At the r2SCAN level, CaLiLuIn (space group F-43m) shows a mean density of states in a window of roughly ±0.2 eV centred on EF of 0.563 states/eV per atom and an average vF of 4.252 10⁵ m/s.

At the PET-OMAD-S (machine-learned potential) level, In4AsP3 (space group #221) shows an average volume per atom of 20.9 Å3/atom.

At the r2SCAN level, MgCN2 (magnesium carbodiimide) (space group #194) (-3.6% [1-100] uniaxial strain) shows an energy difference ΔE with respect to the unstrained lattice of 6.869 meV per atom and a uniaxial stress (tension positive) of -5.367 GPa.

At the r2SCAN level, AgGa2Ge (space group P4/mmm) (on the lattice of MgGa2Ge) (remark: doubtful: it relaxed to a cell whose proportions differ from the given one's by over 8%) shows a mean density of states in a window of roughly ±0.2 eV centred on EF of 0.320 states/eV per atom, an average vF of 11.54 10⁵ m/s, a Drude ħω_p (rms average over x, y and z) of 9.251 eV, a basal-plane Drude plasma energy ħω_p of 9.230 eV, a ħω_p,c of 9.293 eV and a mean ρ0 × λ over crystal directions of 7.796 10⁻¹⁶ Ω m².